| compound | space group | functional | V/N [Å³ per atom] |
|---|---|---|---|
| monoclinic CdS4Zn3 | Cm, no. 8 | Stillinger-Weber (force field) | 21.1 |
| TiNbAl2 | P4/mmm | DFT (PBEsol) | 16.1 |
| tetragonal MgO2Zn | P4/nmm, no. 129 | r2SCAN+rVV10 | 9.4 |
| TiV2 | P63/mmc | DFT (PBEsol) | 14.3 |
| orthorhombic Co3Cu3Ni | Fmm2, no. 42 | DFT (r2SCAN) | 11.1 |
| rhombohedral H4Hf4I4Se3Te | R3m, no. 160 | r2SCAN+D3(BJ) | 21.2 |
| Pb3ZnSTe2Se | Pm | DFT (PBEsol) | 29.5 |
| Cd2BiSbAs2O10 | P1 | DFT (r2SCAN) | 14.4 |
| tetragonal Al5Ni4Ta | P4/mmm, no. 123 | SevenNet-l3i5 (machine-learned potential) | 12.9 |
| monoclinic Ge3Hf4Ni4Si5 | Cm, no. 8 | DFT (r2SCAN) | 14.8 |
| tetragonal CuNi4 | I4/m, no. 87 | EAM (force field) | 11.1 |
| tetragonal SSnY2 | I41/amd, no. 141 | r2SCAN+D3(BJ) | 25.6 |